{"compound": "rhombohedral HfZrCN", "space_group": "R3m", "system": "neutral interstitial Hf (Hf_i), 28-atom cell, μi = μi(pure element)", "method": "PBEsol", "remark": "doubtful: it includes the strain energy of another functional's geometry", "formation energy [eV]": 10.21}
{"compound": "GeSb2STe3", "system": "neutral Sb-on-S antisite (Sb_S) in a sheet, 28-atom cell, μi = μi(pure element)", "method": "MACE-MPA-0 (machine-learned potential)", "formation energy [eV]": 0.92}
{"compound": "Ba2CuO2Cl", "space_group": "R-3m", "system": "neutral Cl vacancy, 24-atom cell, from the pure elements", "method": "PBE+D3", "remark": "doubtful: it includes the strain energy of another functional's geometry", "formation energy [eV]": 4.66}
{"compound": "trigonal ordered ZnSe0.5Te0.5", "space_group": "P3m1", "system": "neutral Te vacancy (V_Te), 36-atom cell, μi = μi(pure element)", "method": "PBE+D3(BJ)", "remark": "doubtful: it includes the strain energy of another functional's geometry", "formation energy [eV]": 2.61}
{"compound": "hexagonal VNbSe4", "space_group": "P-6m2", "system": "neutral Nb vacancy (Vac_Nb), 24-atom cell, μi = μi(pure element)", "method": "PBE+D3(BJ)", "formation energy [eV]": 4.41}
{"compound": "rock-salt YAs", "space_group": "Fm-3m", "system": "neutral H interstitial, 32-atom cell, Y-rich", "method": "SevenNet-0 (machine-learned potential)", "formation energy [eV]": 0.28}
{"compound": "2H graphite (C)", "system": "neutral monovacancy (V_C) (site 2 of 2), 36-atom cell, μi = μi(pure element)", "method": "rev-vdW-DF2", "formation energy [eV]": 7.80}
{"compound": "hexagonal CsLuS2", "space_group": "P63/mmc", "system": "neutral Lu vacancy (V_Lu), 32-atom cell, μi = μi(pure element)", "method": "PBEsol", "remark": "doubtful", "formation energy [eV]": 9.73}
{"compound": "Al2PAs", "space_group": "P3m1", "system": "neutral As vacancy, 36-atom cell, from the pure elements", "method": "r2SCAN", "remark": "doubtful: it includes the strain energy of another functional's geometry", "formation energy [eV]": 4.72}
{"compound": "TaNbGa6", "space_group": "C2/m", "system": "neutral H interstitial, 24-atom cell, from the pure elements", "method": "PW91", "remark": "doubtful: it includes the strain energy of another functional's geometry", "formation energy [eV]": 1.00}
{"compound": "Nb3CN2", "space_group": "P-6m2", "system": "neutral N vacancy, 24-atom cell, from the pure elements", "method": "PET-OMat-S (machine-learned potential)", "formation energy [eV]": 3.85}
{"compound": "Cu2O", "space_group": "Pn-3m", "system": "neutral Cu vacancy, 24-atom cell, O-rich", "method": "SevenNet-l3i5 (machine-learned potential)", "formation energy [eV]": -0.17}
{"compound": "Zr2Ta5C7", "space_group": "C2/m", "system": "neutral Zr vacancy, 28-atom cell, from the pure elements", "method": "PBE", "remark": "doubtful: it includes the strain energy of another functional's geometry", "formation energy [eV]": 5.13}
{"compound": "hexagonal InGaO3", "space_group": "P63/mmc", "system": "neutral Ga interstitial, 30-atom cell, from the pure elements", "method": "MACE-MPA-0 (machine-learned potential)", "formation energy [eV]": 3.55}
{"compound": "monoclinic ordered Si0.5Ge0.5", "space_group": "Cm", "system": "neutral Si-on-Ge antisite (Si_Ge) (site 3 of 5), in the silicon-rich limit, using a cell of 30 atoms", "method": "PBE", "remark": "doubtful: it includes the strain energy of another functional's geometry", "formation energy [eV]": 0.01}
{"compound": "monoclinic CdInAlO4", "space_group": "Cm", "system": "neutral In vacancy (V_In), -1.6% biaxial strain in the (11-20) plane of the ordered structure, 28-atom supercell, referenced to the pure elements", "method": "PBEsol+D3(BJ)", "remark": "doubtful: it includes the strain energy of another functional's geometry", "formation energy [eV]": 9.17}
{"compound": "tetragonal W2Ge3", "space_group": "I4/mmm", "system": "neutral W vacancy (V_W), in the germanium-rich limit, using a cell of 25 atoms", "method": "SCAN", "remark": "doubtful: it includes the strain energy of another functional's geometry", "formation energy [eV]": 1.41}
{"compound": "rhombohedral perovskite BiAlO3", "system": "neutral interstitial H (H_i), 40-atom cell, μi = μi(pure element)", "method": "PET-OMat-S (machine-learned potential)", "formation energy [eV]": 1.09}
{"compound": "orthorhombic InGaAlP3", "space_group": "Imm2", "system": "neutral In vacancy (V_In), 30-atom cell, μi = μi(pure element)", "method": "PBEsol", "formation energy [eV]": 3.85}
{"compound": "C15 YIr2", "system": "neutral Y vacancy (V_Y), in the yttrium-rich limit, using a cell of 24 atoms", "method": "PBEsol", "formation energy [eV]": 3.86}
{"compound": "In4TeSe2S", "space_group": "P3m1", "system": "neutral S-on-Te antisite, 32-atom cell, from the pure elements", "method": "PBE+D3", "remark": "doubtful: it includes the strain energy of another functional's geometry", "formation energy [eV]": -0.79}
{"compound": "rhombohedral TiHfCN", "space_group": "R3m", "system": "neutral N vacancy (V_N), 28-atom cell, μi = μi(pure element)", "method": "PBEsol", "formation energy [eV]": 3.01}
{"compound": "trigonal NbMoAl10", "space_group": "P312", "system": "neutral Al vacancy (V_Al) (site 5 of 5), 36-atom cell, μi = μi(pure element)", "method": "PET-MAD-S 1.6 (machine-learned potential)", "formation energy [eV]": 1.77}
{"compound": "BaSrTi2O6", "space_group": "I4mm", "system": "neutral Ba vacancy, 40-atom cell, from the pure elements", "method": "SevenNet-0 (machine-learned potential)", "formation energy [eV]": 7.84}
{"compound": "cubic NbAl12", "space_group": "Im-3", "system": "neutral interstitial Al (Al_i), in the aluminum-rich limit, using a cell of 26 atoms", "method": "optB88-vdW", "remark": "doubtful: it includes the strain energy of another functional's geometry", "formation energy [eV]": 1.52}
{"compound": "rocksalt ZnO", "space_group": "Fm-3m", "system": "neutral O vacancy (V_O), in the zinc-rich limit, using a cell of 32 atoms", "method": "PBE+D4", "remark": "doubtful: it includes the strain energy of another functional's geometry", "formation energy [eV]": 1.41}
{"compound": "tetragonal NaAgSe", "space_group": "P4/nmm", "system": "neutral Na vacancy (V_Na), 24-atom cell, μi = μi(pure element)", "method": "PET-MAD-S 1.6 (machine-learned potential)", "formation energy [eV]": 2.43}
{"compound": "Y2ScAlN4", "space_group": "R3m", "system": "neutral N vacancy (site 1 of 8), 48-atom cell, from the pure elements", "method": "PET-OMat-S (machine-learned potential)", "formation energy [eV]": 3.49}
{"compound": "Li2NiW2O8", "space_group": "P-1", "system": "neutral O vacancy (next to 2 Li, 1 Ni and 1 W), 26-atom cell, from the pure elements", "method": "revPBE", "remark": "doubtful: it includes the strain energy of another functional's geometry", "formation energy [eV]": 4.53}
{"compound": "orthorhombic HfO2", "space_group": "Pca21", "system": "neutral O vacancy (V_O) (4-fold site), in the hafnium-rich limit, using a cell of 24 atoms", "method": "PET-OMAD-S (machine-learned potential)", "formation energy [eV]": 1.41}
{"compound": "trigonal PdInSn", "space_group": "P3m1", "system": "neutral Sn vacancy (V_Sn), 27-atom cell, μi = μi(pure element)", "method": "WC", "remark": "doubtful: it includes the strain energy of another functional's geometry", "formation energy [eV]": 0.70}
{"compound": "ε-FeSi", "system": "neutral Fe vacancy (V_Fe), in the silicon-rich limit, using a cell of 32 atoms", "method": "MACE-MPA-0 (machine-learned potential)", "formation energy [eV]": 0.32}